First-principles data

Formula & Space group & System & Functional & Remark & Result \\
\hline
the reaction AlCl* → Al* + Cl* on Al-terminated D023-ZrAl3(110) & - & - & rev-vdW-DF2 & - & Al-Cl distance in the transition state (breaking bond) 2.81 Å; magnitude of the transition state's imaginary frequency (rigid slab) 52 cm-1; net Bader charge on the adsorbate in the transition state -0.64 e; zero-point correction to the forward barrier -0.02 eV \\
hydroxylated monoclinic HfO2(001), with 7.6 bridging OH per nm² & - & surface Hf atom (bonded to 6 O, and to F of the adsorbate; 1.0 Å below the adsorbate-free surface's top heavy atom) beside reacted ClF3 (split into ClF2 (on Hf and O) and F (on Hf)), coverage 0.95 per nm² & HSE06 ΔSCF on r²SCAN+rVV10 geometries & its lab check passed, but had no case like this; other products may be lower; less sure for a transition metal in a compound & core-level Hf 4f7/2 binding-energy shift (relative to the substrate's own line) -0.15 eV \\
Os substituting for Mo in free-standing monolayer 2H-MoSe$_{2}$ & - & - & hybrid DFT (HSE06) & a charge is only barely stable; such values missed their lab check & transition level above valence band (0/-1) 1.86 eV; transition level below conduction band (0/-1) 0.12 eV; transition level relative to the vacuum level (0/-1) -3.87 eV \\
Zn4SeS3 & P-43m & Nb on Zn's site, an ordered alloy & DD-RSH-CAM & less sure for a partly filled d or f shell; a charge may not be stable & transition level above valence band (0/-1) 3.61 eV; transition level below conduction band (0/-1) 0.09 eV \\